First-principles data

crystal, symmetry, system, method, remark, result
Mg2ZnBN3, "P6_3/mmc, no. 194", "Li on the Zn site, 1/6 substitution", optB88-vdW, doubtful: it includes the strain energy of another functional's geometry, substitution energy 0.44 eV
AgInHfS4, Imma, "neutral Ag-on-Hf antisite, 56-atom cell, from the pure elements", MS-B86bl, doubtful: it includes the strain energy of another functional's geometry, formation energy 6.22 eV
HfZr2Co3, "P-3m1, no. 164", -, r2SCAN+rVV10, -, density of states within about 0.4 eV of the Fermi level 0.526 states/eV per atom; spin polarisation near the Fermi level 59.14 %; largest spin moment on one atom 1.468 μB
ilmenite-type ZnTiO3, -, "(10-11)-oriented surface, slab thickness = 4.2 Å", hybrid DFT (HSE06), -, mean distance to the nearest neighbour 1.872 Å; distance between the film's outermost nuclei 2.715 Å; shortest distance between two atoms 1.834 Å
CmCl3, "P6_3/m, no. 176", "(0001)-oriented surface, slab thickness = 4.1 Å", r2SCAN+SOC, doubtful: it includes the strain energy of another functional's geometry, surface energy 0.10 J/m2
Sc2CoSi2, "P4/mbm, no. 127", "neutral vacancy on the Sc sublattice, 30 atoms per supercell, pure elements as reference", OFR2, doubtful: it includes the strain energy of another functional's geometry, formation energy 3.23 eV
Ni5Ga4Al, P4/mmm, "(110) surface, 8.2 Å film", DFT (r2SCAN), doubtful, density of states within about 0.2 eV of the Fermi level 0.565 states/eV per atom
BaMg5Al2, "Immm, no. 71", "Si on the Al site, 1/16 substitution", DFT (r2SCAN), -, lattice constant a 4.572 Å; lattice constant b 8.318 Å; lattice constant c 10.99 Å; mean distance from the doped site to its 7 nearest neighbours 2.837 Å; change in volume per atom -0.674 %
La2PtNiZn4, Amm2, -, PET-OMat-S (machine-learned potential), -, shear modulus (Hill average) 21.88 GPa; Young's modulus (Hill average) 59.42 GPa; Poisson's ratio (Hill average) 0.358; longitudinal speed of sound in a polycrystal 3.445 km/s; transverse speed of sound in a polycrystal 1.620 km/s; elastic Debye temperature 200.9 K
SnGe5, Pmm2, "neutral Ge-on-Sn antisite, 24-atom cell", DFT (r2SCAN), -, density of states within about 0.4 eV of the Fermi level 0.038 states/eV per atom
Hf3CoGe2, "Pnma, no. 62", "(001)-oriented surface, slab thickness = 10.3 Å", DFT (PBEsol), -, work function 4.25 eV
Ba2Au3Cu, Fmmm, "neutral Au vacancy (site 1 of 2), 36-atom cell, from the pure elements", hybrid DFT (HSE06), doubtful: it includes the strain energy of another functional's geometry, formation energy 1.20 eV
Sc2CuGa2, "P4/mbm, no. 127", "neutral Ga-on-Sc antisite, 30 atoms per supercell, pure elements as reference", r2SCAN+rVV10, -, formation energy 1.66 eV
GeSb4Se4, "P-3m1, no. 164", -, hybrid DFT (HSE06), -, calculated gap between filled and empty levels 0.029 eV
Cs2SiH2F4, "C2/m, no. 12", "(010)-oriented surface, slab thickness = 11.8 Å", WC, -, ionization potential 5.42 eV
LaAu2GaSn, "P4/nmm, no. 129", -, MS1, doubtful: it includes the strain energy of another functional's geometry, formation energy -0.82 eV/atom
CoPt2Cu4, "Immm, no. 71", -, EAM (force field), without LO-TO splitting, highest zone-center phonon 276 cm-1
Mg2CoZn3, "R-3m, no. 166", "neutral vacancy on the Mg sublattice, 24 atoms per supercell, pure elements as reference", PET-OMat-S (machine-learned potential), -, formation energy 1.57 eV
PtTe2, "Pa-3, no. 205", "neutral vacancy on the Te sublattice, in the platinum-rich limit, using a cell of 24 atoms", DFT-LDA, doubtful: it includes the strain energy of another functional's geometry, formation energy 1.66 eV
Pb3Sn2SeTe4, "I4/mmm, no. 139", "(100)-oriented surface, slab thickness = 8.9 Å", DFT (r2SCAN), -, mean distance to the nearest neighbour 2.981 Å; distance between the film's outermost nuclei 7.736 Å; shortest distance between two atoms 2.874 Å
VSn2S5Se, "Cm, no. 8", "sheet, layer count 1", HSE06+D3(BJ), doubtful, electron affinity 6.13 eV
NbS3-I, -, "sheet, 2 layers thick", HSE06+D3, -, electron affinity 4.12 eV
Y4SeS2, "R-3m, no. 166", "Br on the S site, 1/8 substitution", DFT (r2SCAN), -, density of states within about 0.4 eV of the Fermi level 0.564 states/eV per atom
Sc2BiTe, "R-3m, no. 166", "(11-20)-oriented surface, slab thickness = 6.2 Å", hybrid DFT (HSE06), -, calculated band gap 0.00 eV